DFT results

r2SCAN gives SnO2 in P3121 a ΔE relative to P3221 of 0.01 meV atom⁻¹.

PET-OMAD-S (machine-learned potential) predicts that CuPt-ordered InGaAs2 in R3m has a V/N of 25.5 Å^3/atom.

revPBE gives SnHfO4 in Cmmm (remark: without LO-TO splitting) a highest Γ-point phonon frequency of 724 cm^-1.

GFN1-xTB (tight binding) predicts that Co3NiSi4 in R3 (at 8 GPa) has a V/N of 11.2 Å^3/atom.

r2SCAN+rVV10 predicts that Ta2W3MoN6 in P3m1 (+2% biaxial strain in the (11-20) plane) has a D(E) averaged from about 0.4 eV below to about 0.4 eV above EF of 0.597 states/eV per atom.

mBJ predicts that KCuO in I4/mmm (remark: doubtful) has a directional harmonic mean hole mass ⟨1/mh*⟩⁻¹ of 1.724 m_e.

HSE06 predicts that AuScO2 in P63/mmc (-1.5% biaxial strain in the (0001) plane) (remark: doubtful: the step to a band edge, which was taken from another method's bands, may not hold here) has a computed bandgap of 2.97 eV.

PBE predicts that ordered Ge0.3Si0.7 in Cm (+2.4% uniaxial strain along [100]) has a longest Si bond length in the first coordination shell of 2.464 Å and an average transverse strain of -0.428 %.